First-principles data

Formula	Symmetry	Case	Functional	Remark	Result
surface step chd* → cyclo[CH2CHCHCHCHCH]* + H* on the Mo(110) surface carrying 2.9 preadsorbed (CH3)3CN per nm²	-	1.75 nm² cell, chd: 1,3-cyclohexadiene	harmonic transition-state theory on optB88-vdW//rev-vdW-DF2	the same calculation in rev-vdW-DF2 missed its lab check on clean surfaces' barriers; any barrier to entering the layer is left out; may be too fast, as any rise to the separated fragments isn't counted	log10 of the reaction probability per collision from the gas (300 °C, if the layer doesn't block it) 0.0
MoF5 adsorbed on Si-terminated tetragonal MoSi2(112) precovered with 19.4 Mo per nm²	-	1.24 nm² cell	rev-vdW-DF2	this method missed its lab check on clean surfaces; the surface itself rearranges; an adsorbed state may be short-lived; it may split as it lands	adsorption energy (negative if bound) -6.05 eV; change in adsorption energy from the clean surface (positive if weaker) -3.30 eV
La/P co-doped tetragonal Hf0.5Zr0.5O2 (P42/nmc) with 9.38% La and 9.38% P on the cation sites	-	fully relaxed, single Hf13Zr13La3P3O64 SQS	DFT (LDA)	not checked against measurements; the tetragonal cell is distorted, and is tetragonal only on average	shortest edge of the pseudocubic cell 5.086 Å; middle edge of the pseudocubic cell 5.104 Å; longest edge of the pseudocubic cell 5.142 Å
wurtzite AlN	P63mc	Sc on Al's site, neutral	r²SCAN + T-matrix	not checked against measurements	lowest resonant phonon-scattering frequency (sharp or broad, from the scattering phase shifts) 5.5 THz
amorphous In-Ga-Zn oxide (In:Ga:Zn = 3:1:1)	-	metal with a share of the trapped electrons at an O vacancy holding one H (charge -1; with two electrons trapped on metals)	HSE06 on r²SCAN geometries	such values missed their lab check, which had only other elements; a learned potential made the glass; most sites may ionize in a larger cell; some sites include a lasting rearrangement of the glass; most sites are probably less stable than at charge +1	size of the quadrupole coupling C_Q of ¹¹⁵In (mean over the 3 sites where it's bonded to 5 O) 148 MHz
homogeneous gas reaction in which NbI5 and Al(C2H5)3 swap ligands to yield Nb(C2H5)I4 and Al(C2H5)2I	-	-	r²SCAN-D4//ωB97X-D3(BJ)	not checked against measurements	reaction enthalpy at 298 K -51.5 kJ/mol
B interstitial at the (110) twin boundary in MnP-type NiSi	-	preferred segregation site, areal solute density 1/0.68 nm⁻²	DFT (r2SCAN)	-	Bader charge of the B solute -1.62 e; Voronoi volume of the B solute 9.9 Å³
amorphous 1:3:2 indium-gallium-zinc oxide	-	O atom (bonded to 1 In and 2 Ga; to 1 In, 2 Ga and 1 Zn without the defect; 3.23 Å from the defect) at interstitial H (charge -1; as H on metal; nearest metals In at 1.8 Å, In at 2.3 Å, Ga at 2.4 Å, Ga at 2.7 Å and Ga at 3.1 Å)	DFT (r2SCAN)	not checked against measurements; a learned potential made the glass; usually not the lowest form at this charge; includes a lasting rearrangement of the glass; without the cell's charged background, about 0.2 eV higher per unit of positive charge; with the core hole its sign may differ	initial-state O 1s binding-energy shift (relative to its element's mean in the defect-free film) -0.06 eV; initial-state O 1s binding-energy shift (relative to the same atom without the defect) -0.35 eV
isolated Ir adatom at the B-type step (triangular microfacet) on Pd(111)	-	-	transition-state theory on RPBE with PBEsol's prefactor	the same calculation in r2SCAN+rVV10 missed its lab check on barriers; the adatom is metastable, as it's lower once it enters or rearranges the surface; the slab's magnetism may be an artefact	rate per path of hopping along the step's foot (25 °C) 240 s⁻¹; rate per path of hopping along the step's foot (100 °C) 23000 s⁻¹; rate per path of hopping along the step's foot (250 °C) 4.4e+06 s⁻¹; rate per path of hopping along the step's foot (400 °C) 8.1e+07 s⁻¹
CO2 adsorbed at 5.7 CO nm⁻² precoverage on the Ni-terminated δ-Ni2Si(100) surface (axes b<a<c)	-	A = 1.05 nm²	rev-vdW-DF2	-	O-C bond length within the adsorbate 1.17 Å
LaF3 (0001)	-	ligand transfer F* + BBr3 → Br* + BFBr2, which hands Br to a top La atom (originally bonded to 9 F), cell area 1.33 nm²	r²SCAN+rVV10	not checked against measurements	energy of the most strongly bound state found (relative to the separated reactants) -2.38 eV; reaction energy (from the most strongly bound state found to the separated products) 1.46 eV
wurtzite AlN with Mg on 12.5% of the cation sites and Hf on 12.5% of the cation sites, with the dopants filling whole columns along c	-	stress-free, Al36Mg6Hf6N48 cell, uniform polarization reversal through the layered hexagonal structure	DFT (r2SCAN)	the same calculation in r2SCAN+rVV10 missed its lab check; real films switch at far lower fields	intrinsic coercive field from the path's steepest slope (forward) 22.4 MV/cm; intrinsic coercive field from the path's steepest slope (backward) 21.6 MV/cm
gas-phase dissociative ionization e⁻ + InMe2(NMe3) → InMe2⁺ + NMe3 + 2 e⁻	-	-	CCSD(T)//ωB97X-D3(BJ)	not checked against measurements	thermochemical threshold energy at 0 K 6.61 eV
Si(111), with one H on each top Si atom	-	etch step (*Si)2SiI2 + I(g) → (*Si)SiI3 + *Si• (I• breaking the Si-Si back bond; once the site has reacted with 1 HI), 1.15 nm² cell	HSE06-D3(BJ)//r²SCAN+rVV10 with a ωB97M-V cluster correction	not checked against measurements; the path was followed in a higher electronic state; without the halogen atom's spin-orbit coupling	reaction energy (from the separated reactants to the product) -0.24 eV
reactant complex of the gas-phase oxidative addition Rh(EtCp) + HI → RhH(EtCp)I	-	spin triplet	ωB97M-V//ωB97X-D3(BJ)	not checked against measurements	enthalpy at 298 K relative to the separated reactants -72.8 kJ/mol
zinc-blende GaP	F-43m	interstitial B, charge +1, no free-carrier scattering, 1e20 defects/cm³, 300 K, relaxation-time approximation	PBEsol (partly with r²SCAN force constants) + T-matrix and Boltzmann transport	the same calculation in r2SCAN missed its lab check on dopants that give free carriers; the defect's scattering is probably a little low; from a small supercell, whose images affect the defect strongly	phonon frequency (below which 50% of the heat is carried) 1.8 THz; phonon mean free path (below which 50% of the heat is carried) 93 nm